First-principles data

Compound, Symmetry, Theory, Shear modulus G [GPa], Young modulus [GPa]
B2 ScAl, Pm-3m, DFT (r2SCAN), 46.9, 118
Cr₃Ir₇, "C2/m, monoclinic", DFT (r2SCAN), 200, 488